Calculated properties

an isolated Cu adatom on Al(111) whose top layer contains Ta at a fraction of 1/4 was studied in transition-state theory on r2SCAN+rVV10 (remark: not checked against measurements; the adatom is metastable, as it's lower once it enters or rearranges the surface; the added element's arrangement is assumed), where its per-path rate constant for hopping in the lowest-barrier direction at 25 °C equals 4e+07 s⁻¹, its per-path rate constant for hopping in the lowest-barrier direction at 100 °C equals 3.4e+08 s⁻¹, its per-path rate constant for hopping in the lowest-barrier direction at 250 °C equals 4e+09 s⁻¹ and its per-path rate constant for hopping in the lowest-barrier direction at 400 °C equals 1.5e+10 s⁻¹.
Within PBE0-D3(BJ)/SMD//B3LYP-D4, F⁻-induced Ge–Si bond scission in the SiGe model cluster GeH₂(SiH₃)-SiH₃ in water (adduct-free direct pathway, 1 M etchant, 4 added explicit waters) (remark: this method missed its lab check; the change with temperature is unreliable; ωB97M-V's barriers for Ge and SiGe are far above those from measured etch rates) is found to have a log10 of the Eyring rate constant per bond (s⁻¹) at 80 °C and 1 M etchant of -14.1.
Within r2SCAN + T-matrix, Ba on Mg's site in MgO in Fm-3m (neutral) (remark: not checked against measurements) is found to have a lowest resonance frequency of phonon scattering from scattering phase shifts, sharp and broad resonances alike of 3.2 THz.
Ge on Al's site in alpha-Al2O3 in R-3c (net spin 0 μB at charge +1 and 1 μB at charge 0) was studied in HSE06 (remark: one charge is never the lowest (negative U); such values missed their lab check), where its PL FWHM (0 K, hole capture, initial charge 0) equals 0.86 eV.
A pair made of P incorporated on the C sublattice and vanadium incorporated on the Si sublattice in 4H-SiC in P6₃mc, hexagonal (4H polytype, charge 0, spin 1, on the quasi-cubic site of C and the quasi-cubic site of Si, about C3v symmetry, nucleus: Si with 4 C at 1.84 to 1.90 Å, 3.17 Å from the atom with the most spin, mean of 6 alike) was studied in HSE06 (remark: the isotropic part lacks core polarization), where its isotropic part of the ²⁹Si hyperfine tensor equals -6.27 MHz and its ²⁹Si anisotropic HFCC A_aniso (A∥ = A_iso + 2A_aniso) equals -0.58 MHz.
Se on Si's site next to interstitial F in diamond cubic Si in Fd-3m (charge 0, spin 1/2, about Cs symmetry, nucleus: Si with 1 F at 1.62 Å and 3 Si at 2.32 to 2.33 Å, 4.44 Å from the atom with the most spin) was studied in r2SCAN on HSE06 geometries (remark: probably depends on the cell's size; sensitive to the k-mesh; the isotropic part lacks core polarization), where its isotropic part of the ²⁹Si hyperfine tensor equals -17.9 MHz and its ²⁹Si anisotropic HFCC A_aniso (A∥ = A_iso + 2A_aniso) equals -1.54 MHz.
Within r2SCAN+rVV10, an isolated W adatom on Ru(0001) whose top layer contains Mo at a fraction of 1/4 (remark: this method missed its lab check on metal adatoms; the added element's arrangement is assumed) is found to have an adsorption energy referenced to the isolated gas-phase atom (negative if bound) of -7.009 eV.
Within r2SCAN, diffusion of interstitial B in ZrSi₂ in Cmcm, orthorhombic (stable configuration: substitutional B on the Si sublattice plus the ejected Si atom) (remark: not checked against measurements; an unconverged hop may be higher) is found to have a [001] migration barrier ΔE_mig without zero-point vibrational energy (ZPVE) of 1.14 eV and an energy barrier to diffusion along [001] with zero-point correction of 1.13 eV.
Within LDA, zinc blende GaN with Zn on 25% of the cation sites and Ge on 25% of the cation sites (stress-free, one quasi-random Ga24Zn12Ge12N48 cell) (remark: not checked against measurements) is found to have a unit-cell dimension a of 4.461 angstrom.
cubic SrTiO3 (Pm-3m) with Ta on 12.5% of the Ti sites (2.1×10²¹ cm⁻³) (periodic array of neutral dopants, at the undoped r2SCAN lattice, no spin-orbit coupling) was studied in HSE06 on r2SCAN geometries (remark: not checked against measurements; forms that distort the whole host were lower), where its energy shift of the top of the valence band on doping, with the cores of the host atoms lined up equals -0.185 eV, its spectral weight retained by the valence band edge equals 100 %, its fraction of the valence band edge state on tantalum equals 0.0 %, its shift of the conduction band minimum on doping, referenced to the host atomic cores equals -0.004 eV, its Bloch character retained by the conduction band edge equals 94 % and its projection of the CBM state onto Ta equals 11 %.
C on As's site next to a vacancy of As in zinc-blende GaAs in F-43m (charge +1, spin 1/2, about Cs symmetry, nucleus: As with 4 Ga at 2.44 to 2.47 Å, 2.44 Å from the atom with the most spin) was studied in PBEsol on HSE06 geometries (remark: this charge is never the stable one), where its eQV_zz/h at the ⁷⁵As nucleus equals 29.8 MHz and its integrated spin magnetization in the atom's Voronoi volume equals 0.039 electrons.
the splitting of surface-bound CH₃OH into surface-bound CH₂OH and H on the rhodium (211) surface already carrying 1.7 ethylcyclopentadienyl ligands per square nanometer (in-plane cell area 1.78 nm²) was studied in r2SCAN+rVV10//rev-vdW-DF2 (remark: the same calculation in rev-vdW-DF2 missed its lab check on clean surfaces' barriers; the slab's lower magnetic state isn't used; the clean surface's cell may differ in width), where its ΔΔE_TS (covered − clean, each vs. gas phase) equals 0.16 eV.
Within HSE06, a Sc–Sr defect pair (Sc_Hf–Sr_Hf) in ordered Hf₀.₅Zr₀.₅O₂ in Pc, monoclinic (chemically ordered alloy, most stable configuration at every charge state) (remark: not checked against measurements) is found to have a V_rel (q = -1, EF = VBM) of 14.0 Å³, a relaxation volume for q = -1, EF at the CBM of 12.3 Å³, a rate of change of the formation energy with equibiaxial tensile strain in (001), charge -1, Fermi level at the top of the valence band of -179 meV/% and a strain coefficient of the formation energy for uniaxial stress along [100], tension positive, charge state q = -1, EF = VBM of -64 meV/%.
Within r2SCAN, a Zn atom (bonded to 5 O; to 4 O without the defect; 3.67 Å from the defect) at interstitial H (charge -1; as H on metal; nearest metals Zn at 1.6 Å, Ga at 2.2 Å, Ga at 2.6 Å, Ga at 3.0 Å and Zn at 3.1 Å) in a-In–Ga–Zn–O with cation ratio In:Ga:Zn = 1:1:4 (remark: not checked against measurements; a learned potential made the glass; usually not the lowest form at this charge; includes a lasting rearrangement of the glass; without the cell's charged background, about 0.2 eV higher per unit of positive charge; with the core hole its sign may differ) is found to have a Zn 1s XPS binding energy shift (initial-state approximation) referenced to the mean of all Zn sites in the defect-free film of 0.11 eV and an initial-state Zn 1s core-level binding energy shift relative to the same atom in the defect-free structure of -0.12 eV.
Within DLPNO-CCSD(T)/CBS//B3LYP-D4 plus ωB97M-V/SMD solvation, the Si–N bond-breaking reaction between OH⁻ and a cluster mimicking silicon nitride (Si(OH)₃-NHSiH₃) under aqueous conditions (1 further explicit water, etchant at 1 mol/L, associative path) (remark: this method missed its lab check; with so few waters the barrier may be far off; ωB97M-V's Si-N barriers are far below those from measured etch rates) is found to have an activation free energy at 25 °C (largest rise from the reactants or any earlier minimum) of 54.6 kJ mol⁻¹ and a log10 of the Eyring rate constant per bond (s⁻¹) at 25 °C and 1 M etchant of 3.2.
the splitting in aqueous solution, by the F⁻ anion with the NH₄⁺ cation, of the Si–N bond in the Si(NH₂)(OH)₂-NH₂ cluster used to model silicon nitride (3 additional explicit water molecules, 1 M preassociated etchant, alternative associative pathway, not the lowest path found) was studied in PBE0-D3(BJ)/SMD//B3LYP-D4 (remark: this method missed its lab check; ωB97M-V's Si-N barriers are far below those from measured etch rates), where its activation free energy at 25 °C (largest rise from the reactants or any earlier minimum) equals 48.2 kJ mol⁻¹.